crystal, space group, theory, plasma frequency [eV], root-mean-square Fermi velocity [×10⁵ m/s], electrical resistivity times electron MFP [×10⁻¹⁶ Ω m²], minimum unscreened plasma frequency [eV], largest principal value of ωp [eV], product of resistivity and electron mean free path along the most favourable axis [×10⁻¹⁶ Ω m²]
YRu2Sb2, I4/mmm, DFT-r2SCAN, 3.77, 4.95, 19.7, 3.04, 4.90, 12.8
Mg2HfPt3, P-3m1, DFT-r2SCAN, 5.75, 6.90, 10.8, 5.61, 5.81, 10.6
CaTaB4, P6/mmm, DFT-r2SCAN, 4.57, 5.20, 13.3, 3.38, 5.07, 11.3
Zr2TiNiIr2Al3, Amm2, DFT-r2SCAN, 1.81, 2.47, 41.9, 0.90, 2.72, 20.7